We ran PET-OMat-S (machine-learned potential) on AgPt2Ta (I4/mmm) and found that its bulk elastic modulus is 216 GPa.